crystal; space group; case; method; remark; result
bare W(110); -; Si atom (bonded to C and 3 Cl) of intact adsorbed Si(nPr)Cl3, coverage 0.88 per nm²; r2SCAN on r2SCAN+rVV10 geometries; at best metastable, as a reacted form is lower; "ground-state QTAIM charge of Si 2.79 e; q_Bader(Si) with the core hole (hole charge included) 1.79 e; increase in the adsorbate's Bader electron population with the core hole (an overestimate of the charge transfer) 0.78"
Al3Ta; I4/mmm, #139; D0₂₂, [110] uniaxial compression, all other stress components zero; r²SCAN; -; "volumetric strain (expansion positive) under 0.8% compressive strain -0.6 %; volumetric strain (expansion positive) under 2% compressive strain -1.5 %; volumetric strain (expansion positive) under 4% compressive strain -3.0 %; volumetric strain (expansion positive) under 6% compressive strain -4.5 %; volumetric strain (expansion positive) under 8% compressive strain -6.0 %; volumetric strain (expansion positive) under 10% compressive strain -7.6 %"
a 6-atom In cluster on hydroxylated monoclinic HfO2(-111), with 2.3 terminal OH and 2.3 bridging OH per nm²; -; unreacted with the surface; HSE06+D3(BJ)//r2SCAN+rVV10; "the same calculation in r2SCAN+rVV10 missed its lab check; the flat form isn't level"; heaped or upright form energy, taken relative to the flat-lying form -0.41 eV
aqueous conversion of [Co(C3H4N2)2(OH)(H2O)3]⁺ (octahedral, quartet, ligand bound by 2 ring N, protonated at ring N ×2) to [Co(C3H4N2)2(OH)(H2O)2]⁺ (trigonal bipyramidal, quartet, ligand bound by 2 ring N, protonated at ring N ×2); -; "balanced by liquid water; ligand, in any protonation state: pyrazole"; r2SCAN-D4/SMD//B3LYP-D4 with no outer waters; not checked against measurements; standard free energy change ΔG° at 25 °C -5.1 kJ/mol
Al(CH3)2 adsorbate on the Al termination of Al3Ti(110) with an existing CH3CH(CH3)O adlayer (3.6 CH3CH(CH3)O nm⁻²); -; in-plane cell area 1.4 nm²; rev-vdW-DF2; "the layer rearranges into a higher form than its reference, and a lower one may exist; an adsorbed state may be short-lived"; "q_Bader(ads) 0.28 e; work function change upon adsorption, ΔΦ 0.30 eV; largest harmonic frequency of the adsorbed species 3003 1/cm"
bare Cu(100) substrate; -; ordered monolayer of the phosphonic acid C12H24F3O3P (R-PO(OH)2 → RPO3H* + ½ H2, R = 12,12,12-trifluorododecyl), packing density 3.94 molecules/nm², 1 per supercell; BEEF-vdW on rev-vdW-DF2 geometries; "this kind of calculation missed its lab check; such changes were mostly too negative"; work function change upon coating 0.16 eV
amorphous In-Ga-Zn oxide (In:Ga:Zn = 2:1:2); -; 91 O atoms, defect-free, quenched sample 6; r²SCAN; "such values missed their lab check; a learned potential made the glass"; "mean abs(C_Q) of O-17 over all sites 3.36 MHz; mean oxygen-17 quadrupolar coupling magnitude C_Q for the 39 atoms with 3 metal nearest neighbours 4.50 MHz; mean oxygen-17 quadrupolar coupling magnitude C_Q for the 52 atoms with 4 metal nearest neighbours 2.50 MHz"
amorphous In-Ga-Zn oxide (In:Ga:Zn = 1:4:1); -; "O atom (neighbours Ga at 1.80 Å (which has 4 O), Ga at 2.03 Å (3 O), In at 2.11 Å (5 O); 3.17 Å from the defect) at an O vacancy (charge 0; the missing O was bonded to 1 In and 3 Ga; nearest metals Ga at 1.5 Å, Ga at 2.0 Å, Ga at 2.4 Å, In at 2.5 Å and Ga at 3.2 Å)"; r2SCAN ΔSCF; "not checked against measurements; a learned potential made the glass"; O 1s core-level binding energy shift relative to the O average in the defect-free film -0.27 eV
AlN; P63mc, #186; arsenic on the nitrogen sublattice at a threading edge dislocation with b = 1/3⟨11-20⟩, Burgers vector 1/3⟨11-20⟩, line along [0001], glide plane (1-100), core structure: 4 ring, one defect per 10.0 Å of line; r²SCAN; "this method missed its lab check in Si; the clean core has a lower form, which was corrected for; the core shifts or is rebuilt, so it depends on the defects' spacing"; "binding energy to the dislocation (positive = attractive) at a Fermi level 0.56 eV above the VBM 5.99 eV; binding energy to the dislocation (positive = attractive) at a Fermi level 3.09 eV above the VBM 4.61 eV"
surface reaction Nb(CH3)3Cl2_ad → Nb(CH3)3Cl_ad + Cl_ad on Si-terminated NbSi2(10-12) in the presence of 9.8 coadsorbed H per nm²; -; in-plane cell area 1.53 nm²; r2SCAN+rVV10//rev-vdW-DF2; "the same calculation in rev-vdW-DF2 missed its lab check on clean surfaces' barriers; the layer rearranges into a higher form than its reference, and a lower one may exist; the saddle has no imaginary mode on a rigid slab; the surface itself rearranges"; activation energy from the adsorbed reactant 0.44 eV
vitreous La2Si2O7; -; reaction La-O + H2 → La-H + H-O of one molecule with one La-O bond, local geometry of one site picked for low-energy transition and final states: 2.36 Å bond from the attacked La (7 O ligands) to the leaving O (bound to 3 La, angles to the bond 109° and 110°); transition-state theory on r2SCAN+rVV10; "not checked against measurements; a learned potential made the glass; the search is unsure in glasses with a metal; includes the molecule's move from another atom, where it may react more easily; the attacked bond doesn't fully break; no tunnelling or back reaction"; "log10 of the first-order rate constant in s⁻¹ at 400 °C for a molecule adjacent to the bond 11.0; log10 of the first-order rate constant in s⁻¹ at 900 °C for a molecule adjacent to the bond 11.7"
diffusion of the pair of substitutional Cl and a vacancy on Si sites along the coherent interface of C54 TiSi2(001) with O-terminated α-quartz SiO2(0001); -; surface unit cell ratio 1:1, rotation angle 0.1°, SiO2 strain -2.9% and -3.4%, axis convention a < b < c; r²SCAN; "this method missed its lab check; an idealized interface"; defect segregation energy with respect to bulk TiSi2 (negative = bound) -3.75 eV
HCO* on F-precovered Ir(211), 12.8 F nm⁻²; -; in-plane cell area 1.09 nm²; RPBE//rev-vdW-DF2; "the same calculation in rev-vdW-DF2 missed its lab check on clean surfaces; the layer rearranges into a higher form than its reference, and a lower one may exist"; "formation energy E_f with respect to gaseous CH4, H2O and H2 3.00 eV; adsorption energy difference from the bare surface (positive if weaker) 1.82 eV"
TaN; P-62m; Sn migration by the interstitial mechanism; r²SCAN; "not checked against measurements; may not be converged with the cell's size"; solution energy at the highest saddle point, relative to bulk Sn 15.15 eV
the reaction Mo((CH3)3CN)2(N(CH3)2)2* → Mo((CH3)3CN)2(N(CH3)2)* + N(CH3)2* on Mo(110) precovered with 24.0 B per nm²; -; 1.75 nm² cell; harmonic transition-state theory on r2SCAN+rVV10//rev-vdW-DF2; "the same calculation in rev-vdW-DF2 missed its lab check on clean surfaces' barriers; the search may have missed a lower arrangement of the layer; may be too fast, as any rise to the separated fragments isn't counted"; "log10 of the forward rate constant in s⁻¹ at 200 °C 9.6; log10 of the forward rate constant in s⁻¹ at 300 °C 10.3; log10 of the forward rate constant in s⁻¹ at 400 °C 10.7"
substitutional As on Si sites at the (114)[1-10] symmetric tilt grain boundary of C11b-MoSi2; -; solute on the Si site 3.5 Å away from the interface plane, boundary area of 0.81 nm² per solute atom; r²SCAN; not checked against measurements; ΔE_seg from a substitutional site in bulk MoSi2 (negative = attractive) -0.11 eV
alpha-Al2O3; -; Y–C defect pair (Y_Al–C_Al), most stable geometry for each charge state; r²SCAN; not checked against measurements; "P_min (q = -1, E_F at VBM), lowest principal value of the elastic dipole tensor P_ij (P > 0 for expansion) 19.8 eV; middle of the three eigenvalues of the elastic dipole P, charge state q = -1, Fermi level pinned at the VBM, P > 0 for expansion 23.3 eV; elastic dipole tensor, max. principal value (q = -1, E_F at VBM, > 0 for expansion) 30.7 eV"
reaction Al(CH3)* → Al* + CH3* on Al/Co-terminated CoAl(110) precovered with 7.7 Al(CH3) per nm²; -; in-plane cell area 0.91 nm²; harmonic transition-state theory on optB88-vdW//rev-vdW-DF2; "the same calculation in rev-vdW-DF2 missed its lab check on clean surfaces' barriers; no saddle, and the path may rise further"; "log10 of the forward rate constant in s⁻¹ at 200 °C -10.5; log10 of the forward rate constant in s⁻¹ at 300 °C -6.1; log10 of the forward rate constant in s⁻¹ at 400 °C -3.0; log₁₀(k_−1/s⁻¹), reverse step, per site with θ = 1 for each reacting adsorbate, T = 300 °C 11.6"
oxygen vacancy with 2 incorporated hydrogen atoms near the interface of amorphous La2O3 on amorphous SiO2; -; at a depth of 0.5 Å in amorphous La2O3 from interface 1; HSE; one site in one model; "integrated spin density in charge state +1 1 μ_B; maximum on-site spin moment from Hirshfeld partitioning, on La, charge state +1 0.37 μ_B"
gaseous CI; -; name: iodomethylidyne radical; G0W0@ωB97X-D3(BJ)//ωB97X-D3(BJ); not checked against measurements; "ionisation energy of occupied level 7, counted from the highest, degenerate levels grouped 17.3 eV; ionisation energy of occupied level 8, counted from the highest, degenerate levels grouped 18.3 eV; ionisation energy of occupied level 9, counted from the highest, degenerate levels grouped 23.3 eV; ionisation energy of occupied level 10, counted from the highest, degenerate levels grouped 23.7 eV"
Si; Fd-3m, #227; vanadium replacing silicon at the Shockley partial of 90° character, Burgers vector 1/6⟨112⟩, line along ⟨110⟩, glide plane (111), core structure: glide set, with the single-period reconstruction, one defect per 15.4 Å of line; r²SCAN; "this method missed its lab check; the clean core has a lower form, which was corrected for"; "defect–dislocation binding energy at midgap E_F, q = 0 at the core and q = -1 in the bulk, positive for attraction 1.15 eV; defect–dislocation interaction energy at defect charge q = 0, with attraction counted as positive 1.44 eV; defect–dislocation interaction energy at defect charge q = -1, with attraction counted as positive 1.10 eV"
vitreous As2Se3; -; reaction As-As + HCl → As-Cl + H-As of one molecule with one As-As bond, at one typical 2.5 Å bond, attacked As bonded to 2 Se and 1 As, leaving As bonded to 2 Se and 1 As at 89° and 101° to the bond; r2SCAN on r2SCAN+rVV10 geometries; "barely checked against measurements; a learned potential made the glass; probably about 0.2 eV too low, to judge by coupled cluster on molecules; the highest of 2 saddles"; "transition-state energy relative to the gas-phase molecule and pristine glass 1.36 eV; transition-state energy above the molecule's lowest state beside the bond 0.88 eV"
monoclinic ZrO2; P21/c, #14; As at the O position, 3-fold Zr-coordinated O site, mean distance 2.09 Å, total magnetic moment 0 μB for q = +5 and 1 μB for q = +4, metastable configuration for q = +4; r²SCAN; "it has rearranged away from the named sites; one charge is never the lowest (negative U); such values missed their lab check"; PL band width W(0 K) for electron capture by the +5 state 0.39 eV
anatase TiO2 with 1 Be for Ti and 2 Sb for Ti in 16 formula units; -; lowest arrangement found, stress-free, space group P1, the ideal anatase cell's axes a ≤ b, single domain at 0 K and fixed strain; r2SCAN+rVV10 with PBEsol's Born charges and ε∞; "this method missed its lab check; the cell is polar, so this may be a frozen ferroelectric's response"; "a-axis large-signal dielectric constant κ for a ±1 MV/cm field swing 48.6; induced polarization P_ind (1 MV/cm, E ∥ a, stiffer sense) 4.16 μC/cm²; energy stored per unit volume at 1 MV/cm along a, in the less easily polarised sense 2.04 J/cm³; change in a-axis polarization from 0 to 1 MV/cm for the field polarity with the larger response 4.26 μC/cm²; energy-storage density W at E = 1 MV/cm (E ∥ a, softer sense) 2.10 J/cm³"